Within r²SCAN, CaEu3Nb2O9 (P-3m1) is found to have a mean electron effective mass of 0.98 m_e. Within r²SCAN, ZnLiRbS2 (I-4m2) is found to have a mean electron effective mass of 0.29 m_e. Within r²SCAN, PdCu2O4 (P-1) is found to have a mean electron effective mass of 0.76 m_e. Within r2SCAN+rVV10, C14H10N2O4PtS4 (P-1) is found to have a mean electron effective mass of 1.40 m_e.